Computed values

| Formula | Symmetry | Method | Remark | ΔHf [eV/atom] |
|---|---|---|---|---|
| CrSbO4 | Cmcm, no. 63 | SCAN | not the ground state; doubtful: it includes the strain energy of another functional's geometry | -1.8 |
| WMoSe3Te | P3m1, no. 156 | r2SCAN+rVV10 | doubtful: it includes the strain energy of another functional's geometry | -0.5 |
| GeSc2Se2Te2 | I-4m2, no. 119 | PET-OMat-S (machine-learned potential) | - | -1.0 |
| AlBAsSb | Pmm2 | r2SCAN | - | 0.1 |
| Sr2NbTiO6 | I4/m, no. 87 | PBEsol | - | -3.2 |
| CdZnS2 | Ima2, no. 46 | r2SCAN | - | -0.9 |
| GaBi | P6_3/mmc, no. 194 | LDA | - | 0.1 |
| Zn4Se3Te | Cm, no. 8 | LDA | - | -0.6 |
| Tm2MnC2 | P4/mbm, no. 127 | PBE | - | 0.0 |
| W3Mo2Si10 | C2/m, no. 12 | PBE | doubtful: it includes the strain energy of another functional's geometry | -0.4 |
| ScMn2Sb2 | P-3m1, no. 164 | r2SCAN | doubtful: it includes the strain energy of another functional's geometry | -0.4 |
| Zr2N2O | I4/mmm | PBEsol | - | -2.2 |